Calculated properties

Crystal	Case	Method	Remark	Result
dissociation of adsorbed H2 into 2 adsorbed H atoms on Rh(111) at an O precoverage of 9.9 nm⁻²	1.01 nm² surface supercell	RPBE//rev-vdW-DF2	the layer rearranges into a higher form than its reference, and a lower one may exist; the search may have missed a lower arrangement of the layer; getting through the layer probably has a higher barrier; it binds differently on the clean surface	TS energy shift, covered minus clean surface, gas-referenced 0.92 eV
gas-phase reaction LaCl2(NCO) → LaCl2 + NCO	-	r2SCAN-D4//PBE0-D3(BJ)	not checked against measurements	bond dissociation enthalpy, ΔH_298 497.3 kJ mol⁻¹